Calculated properties

Ca3Ir2Ge4 (space group C2/m), (010) surface, 4.3 Å film by vdW-DF3-opt2 (remark: doubtful: it includes the strain energy of another functional's geometry) => surface energy γ 1.14 J/m^2
rhombohedral Ni3Se2 (space group R32), (10-10) surface, 8.6 Å film by HSEsol (remark: doubtful: it includes the strain energy of another functional's geometry) => surface energy γ 1.02 J/m^2
SrPt₂GaAl (space group I4̄m2), (100) slab, 6.3 Å slab by MACE-MPA-0 (machine-learned potential) => surface energy γ 0.95 J/m^2
ordered InGaS₀.₅Te₂.₅ (space group Cm), (010) slab, 6.2 Å slab by PBEsol (remark: doubtful: the cells may differ in a second way, such as a distortion that only some of them made, so their differences needn't come from the stated change) => surface energy γ 0.37 J/m^2
Mg₅VRh₆ (space group Cmmm), (010) slab, 6.5 Å slab by rev-vdW-DF2 (remark: doubtful: it includes the strain energy of another functional's geometry) => surface energy γ 1.64 J/m^2
Rb₂AgAuH₆ (space group I4/mmm), (100) slab, 11.7 Å slab by PBEsol => surface energy γ 0.19 J/m^2
ordered AlAs₀.₅Sb₀.₅ (space group Pmc2₁), (010) slab, 21.7 Å slab by r2SCAN+D3(BJ) (remark: doubtful: it includes the strain energy of another functional's geometry) => surface energy γ 0.75 J/m^2
TaV5C4 (space group C2/m), (100) surface, 18.4 Å film by HSE06 (remark: doubtful: it includes the strain energy of another functional's geometry) => surface energy γ 2.60 J/m^2
YGe3 (space group Cmcm), (100) surface, 8.0 Å film by PBEsol => surface energy γ 1.27 J/m^2
CmCl₃ (space group P6₃/m), (0001) slab, 10.3 Å slab by HSE06 (remark: doubtful: it includes the strain energy of another functional's geometry) => surface energy γ 0.32 J/m^2
Pd6Au3In2Sb (space group Immm), (001) surface, 12.9 Å film by PBEsol => surface energy γ 1.31 J/m^2
ZrTiN (space group C2/m), (010) slab, 4.7 Å slab by PBEsol => surface energy γ 2.34 J/m^2
In3Ga2Sn2 (space group C2/m), (100) surface, 10.2 Å film by PBEsol => surface energy γ 0.53 J/m^2
YSc2Hf3N6 (space group C2/m), (010) surface, 14.4 Å film by r2SCAN+D3(BJ)+SOC (remark: doubtful: it includes the strain energy of another functional's geometry) => surface energy γ 3.48 J/m^2
Zr₃CP (space group Cmcm), (100) slab, 3.4 Å slab by r²SCAN => surface energy γ 2.09 J/m^2
ScZrZn₂ (space group Fm3̄m), (110) slab, 4.7 Å slab by r²SCAN => surface energy γ 1.46 J/m^2
WRh₃ (space group Pmmn), (001) slab, 4.7 Å slab by r2SCAN+D3(BJ)+SOC (remark: doubtful: it includes the strain energy of another functional's geometry) => surface energy γ 3.02 J/m^2
Mo₂Ge₃ (space group C2/m), (100) slab, 11.1 Å slab by r²SCAN => surface energy γ 1.20 J/m^2
ZrRuRhGa (space group F4̄3m), (110) slab, 6.6 Å slab by SCAN+rVV10 (remark: doubtful: it includes the strain energy of another functional's geometry) => surface energy γ 2.42 J/m^2
MnCo₂ (space group Cmcm), (001) slab, 9.7 Å slab by MEAM (force field) => surface energy γ 1.72 J/m^2
lautite (CuAsS), (110) slab, 7.1 Å slab by r²SCAN (remark: doubtful: it includes the strain energy of another functional's geometry) => surface energy γ 0.64 J/m^2
C54 RuAl₂, (010) slab, 8.0 Å slab by HSE06 (remark: doubtful: it includes the strain energy of another functional's geometry) => surface energy γ 2.71 J/m^2
YMnPdSi₂ (space group I4̄m2), (100) slab, 4.0 Å slab by PBEsol => surface energy γ 1.93 J/m^2
trivanadium tetrasulfide (space group C2/m), (110) slab, 12.2 Å slab by PBEsol (remark: not the ground state) => surface energy γ 1.13 J/m^2
Ir₂B₃ (space group P6₃/mmc), (101̄0) slab, 5.4 Å slab by PBEsol => surface energy γ 1.87 J/m^2
Ag2InGaTe4 (space group I-42m), (100) surface, 12.5 Å film by r2SCAN+D3(BJ)-ATM (remark: doubtful: it includes the strain energy of another functional's geometry) => surface energy γ 0.59 J/m^2
RbUAuTe₃ (space group Cmcm), (110) slab, 4.2 Å slab by r²SCAN (remark: doubtful: it includes the strain energy of another functional's geometry) => surface energy γ 0.45 J/m^2
Mg₂ZnO₃ (space group Cmmm), (010) slab, 19.1 Å slab by MACE-MPA-0 (machine-learned potential) => surface energy γ 0.64 J/m^2
PtAg3Zn4 (space group P4/mmm), (110) surface, 8.2 Å film by HSE06 (remark: doubtful: it includes the strain energy of another functional's geometry) => surface energy γ 1.05 J/m^2
Ru₃CuAl₆ (space group Amm2), (010) slab, 8.7 Å slab by MACE-MPA-0 (machine-learned potential) => surface energy γ 1.46 J/m^2
AIS (space group Pmn2₁), (100) slab, 4.1 Å slab by PBEsol => surface energy γ 0.29 J/m^2
YTaN2O (space group Pmc21), (110) surface, 9.0 Å film by mBEEF (remark: doubtful: it includes the strain energy of another functional's geometry) => surface energy γ 1.84 J/m^2